Q: What does r2SCAN give for orthorhombic perovskite CaO₃V(121)?
A: The specific surface energy is 1.09 J/m2.

Task: estimate the r2SCAN+rVV10 result for cubic AlGa₇Sb₈(111) (F4̄3m) (remark: may be polar).
Answer: specific surface energy 0.91 J/m2

Task: estimate the r2SCAN result for alpha-Na₂O₃Pt(001).
Answer: specific surface energy 1.14 J/m2

Task: estimate the r2SCAN+rVV10 result for tetragonal Ge₂InLa₂(211) (P4/mbm).
Answer: specific surface energy 1.01 J/m2

Q: What does r2SCAN+rVV10 give for orthorhombic FeNb₈(011) (Fmmm)?
A: The specific surface energy is 2.75 J/m2.

Q: What does r2SCAN give for orthorhombic Si₂Y(151) (Cmmm)?
A: The specific surface energy is 0.83 J/m2.

Task: estimate the r2SCAN result for cubic N₄NbTi₃(100) (Pm3̄m).
Answer: specific surface energy 1.49 J/m2

Q: What does r2SCAN give for the (113) surface of Sc3CuGe3 (C2/m)?
A: The specific surface energy is 1.31 J/m2.